Formula	System	Theory	on-site spring constant k_min of iron in the most compliant direction [eV/Å²]	Middle eigenvalue of the on-site force-constant matrix of Fe [eV/Å²]	on-site IFC of Fe (stiffest axis) [eV/Å²]
baddeleyite (ZrO2)	iron in an interstitial position, q = +3, spin state 2S = 3	HSE06	9.7	37.9	39.3